ZnF(a) → Zn(a) + F(a) dissociation step on the Pt(111) facet by rev-vdW-DF2 => transition-state Zn–F bond length for the bond being broken 3.62 angstrom, magnitude of the TS imaginary frequency with the slab atoms held fixed 57 cm^-1, Bader charge on the adsorbate in the transition state (net) -0.03 e, ΔZPE‡ (forward) -0.01 eV